Calculated properties

## α-cristobalite SiO2(101) slab bearing 4.9 single silanols (≡Si-OH) per square nanometer of surface, band of the O-H stretch of weakly hydrogen-bonded OH bonded to Hf and Si (mixed with the O-H stretch of hydrogen-bonded OH bonded to Si; one mode per cell) at the reacting site after the step O-HfCl3* + HCOOH → O-HfCl2(O2CH)* + HCl (earlier: HfCl4 binds at O-H and loses Cl as HCl), A_cell = 1.6 nm²
rev-vdW-DF2 results
remark: not checked against measurements; the product may have lower forms
out-of-plane IR intensity per cell: 0.0 km/mol

## bare Ru(0001), band of the torsion of CH3 bonded to three Ru (one mode per cell) at the reacting site after the step NMe2* → NMe* + CH3* (earlier: NMe2 is adsorbed alone), 1.0 nm² cell
DFT (PBEsol) results
remark: not checked against measurements; the product may have lower forms
out-of-plane IR intensity per cell: 0.0 km/mol

## Ir(111) with no preadsorbed species, band of the twist of NH2 bonded to two Ir (the higher in wavenumber of 2 such; one mode per cell) at the reacting site after the step N2H4 → NH2* + NH2* (N2H4 dissociates at its N-N bond), A_cell = 1.0 nm²
rev-vdW-DF2 results
remark: not checked against measurements; the product may have lower forms
out-of-plane IR intensity per cell: 0.0 km/mol

## hydroxylated α-Al2O3(0001) (15.3 bridging OH/nm²), band of the Al-O stretch of OH bonded to two Al and Hf (mixed with the C-C stretch of CH3 bonded to C; one mode per cell) at the reacting site after the step O-H* + Hf(MeCp)2Me(OMe) → O-Hf(MeCp)2(OMe)* + CH4, A_cell = 1.4 nm²
r²SCAN+rVV10 results
remark: not checked against measurements; the product may have lower forms
out-of-plane IR intensity per cell: 0.7 km/mol

## (2×1) Si(001) with H termination everywhere else, band of the umbrella of SiH3 bonded to Si (one mode per cell) at the reacting site after the step Si2H6(g) → SiH3* + SiH3* (at the two atoms of one dimer (bare Si and bare C)), A_cell = 2.4 nm²
DFT (PBEsol) results
remark: not checked against measurements; the product may have lower forms
out-of-plane IR intensity per cell: 63 km/mol

## β-Si3N4(0001) with NH2 and NH coverages of 6.0 and 6.0 nm⁻², band of the bend of CH bonded to two C and Ru (mixed with the C-C stretch of CH bonded to two C and Ru; the 3rd highest in wavenumber of 4 such; 2 modes per cell) at the reacting site after the step N-H* + RuCp2 → N-Ru(C5H5)* + CpH, A_cell = 1.5 nm²
DFT (PBEsol) results
remark: not checked against measurements; the product may have lower forms; rough, from few k-points
infrared band strength per cell, summed over the two in-plane axes: 140 km/mol

## amorphous InGaZnO4 surface with 6.9 OH groups per nm², band of the Mo-O stretch of O bonded to Mo (one mode per cell) at the reacting site after the step O-MoO2Cl* + H2O → O-MoO2(OH)* + HCl (earlier: MoO2Cl2 binds at O-H and loses Cl as HCl), A_cell = 1.2 nm²
rev-vdW-DF2 results
remark: not checked against measurements; one small patch, and a learned potential made the glass; the product may have lower forms
out-of-plane IR intensity per cell: 9.7 km/mol

## hydroxylated monoclinic HfO2(-111), with 2.3 terminal OH and 2.3 bridging OH per nm², band of the torsion of OH bonded to Hf (mixed with the Hf-O stretch of OH bonded to Hf; one mode per cell) at the reacting site before the step O-H* + AlEt3 → O-AlEt2* + C2H6, 1.3 nm² cell
r²SCAN+rVV10 results
remark: not checked against measurements
out-of-plane IR intensity per cell: 61 km/mol